First-principles data

Compound  System  Theory  Remark  Bader charge on the reacting Co atom in the transition state [e]  Bader charge on the reacting Cl atom in the transition state [e]  Bader charge on the reacting Al atom in the transition state [e]  Bader charge on the reacting C atom in the transition state [e]
CoCl2(10-14) with a single extra CoCl2 formula unit  ligand transfer Cl* + Al(CH3)3 → CH3* + AlCl(CH3)2, which hands CH3 to the added Co atom (originally bonded to 4 Cl), 1.49 nm² supercell  r2SCAN+rVV10  the saddle covers only part of the step  1.18  -0.70  2.39  -0.73